Calculated properties

r2SCAN meta-GGA gives the (132) face of gallium aluminum phosphide (GaAl2P3) [Pmn21] a surface energy of 1.00 J/m2.